{"formula": "SrFeRuO6", "sg": "P312", "case": "at 600 K", "xc": "r²SCAN+U", "median free path ℓ of the phonons that carry heat [nm]": 10, "median group velocity of heat-carrying phonons [km s⁻¹]": 2.8, "median relaxation time τ of the heat carriers [ps]": 3.8}